Simulation summary

HSE06 hybrid DFT gives C9H12ClN3O3Zn (space group P-1) a theoretical E_g of 3.2 eV. HSE06 hybrid DFT gives ErK4S8Tb3 (space group R-3m) (remark: 4f levels left out) a theoretical E_g of 3.2 eV. HSE06 hybrid DFT predicts that ordered GeTe0.5Se0.5 (space group R3m) has a theoretical E_g of 0.5 eV. HSE06 hybrid DFT predicts that 6R-tantalum disulfide has a theoretical E_g of 0.0 eV. HSE06 hybrid DFT gives F8Hg2Pb (space group I-42m) a theoretical E_g of 1.9 eV. HSE06 hybrid DFT predicts that C13H8AgF3N2O3S2 (space group P-1) has a theoretical E_g of 3.4 eV. r2SCAN meta-GGA gives IrNiTiZn (space group F-43m) a theoretical E_g of 0.0 eV. HSE06 hybrid DFT predicts that AgPSe4 (space group P-1) has a theoretical E_g of 1.0 eV. HSE06 hybrid DFT gives I4PuRb (space group C2/m) a theoretical E_g of 2.4 eV. HSE06 hybrid DFT predicts that BaVO(H2PO4)(PO4)·H2O (space group P2_1/c) has a theoretical E_g of 3.9 eV. r2SCAN meta-GGA predicts that F7Pm2Rb (space group Cmmm) (remark: 4f levels left out) has a theoretical E_g of 7.1 eV. HSE06 hybrid DFT gives C2Cs2HgO6 (space group C2/m) a theoretical E_g of 2.5 eV. HSE06 hybrid DFT gives Sr2CmRuO6 (space group P2_1/c) a theoretical E_g of 1.6 eV. HSE06 hybrid DFT gives AlO8RbSe2 (space group P-3m1) a theoretical E_g of 5.2 eV. HSE06 hybrid DFT gives HfO5Y2 (space group P2_1/c) a theoretical E_g of 5.8 eV. r2SCAN meta-GGA predicts that HfLa2MgO6 (space group R-3) has a theoretical E_g of 4.8 eV. HSE06 hybrid DFT gives O6Pt2Zr (space group P-31m) a theoretical E_g of 3.1 eV. HSE06 hybrid DFT predicts that AgS2O6F2 (space group P-1) has a theoretical E_g of 2.2 eV. GW (G0W0 from r²SCAN) gives Ag2CdSSiTe3 (space group Cm) a theoretical E_g of 1.4 eV. r2SCAN meta-GGA gives F8H2IrK2 (space group P2_1/c) a theoretical E_g of 0.8 eV. HSE06 hybrid DFT gives Ir2O7Pb2 (space group Fd-3m) a theoretical E_g of 0.5 eV. HSE06 hybrid DFT gives Cs2F7InV2 (space group I4/mmm) a theoretical E_g of 2.9 eV. HSE06 hybrid DFT gives Hf2O5S2Y2 (space group I4/mmm) a theoretical E_g of 3.5 eV. r2SCAN meta-GGA predicts that H3K3Pd (space group P4_2/mnm) has a theoretical E_g of 2.1 eV. HSE06 hybrid DFT predicts that AlBr4Hg2K (space group P1) has a theoretical E_g of 2.4 eV. HSE06 hybrid DFT predicts that FeGa2TeO8 (space group Cmmm) has a theoretical E_g of 0.6 eV. HSE06 hybrid DFT gives CaB2N2H10 (space group C2) a theoretical E_g of 5.2 eV. Measurements on Tm2S3 (cubic) find a band gap of 2.43 eV. HSE06 hybrid DFT predicts that thulium(III) sulfide (space group Pnma) (remark: 4f levels left out) has a theoretical E_g of 1.4 eV. HSE06 hybrid DFT gives KNpF4 (space group Cmmm) a theoretical E_g of 3.5 eV. HSE06 hybrid DFT gives sulfur dioxide (space group Aea2) a theoretical E_g of 4.1 eV. HSE06 hybrid DFT gives BaLiS3Y (space group Cmcm) a theoretical E_g of 2.8 eV. HSE06 hybrid DFT predicts that CaIn6Sn2 (space group P-3m1) has a theoretical E_g of 0.0 eV.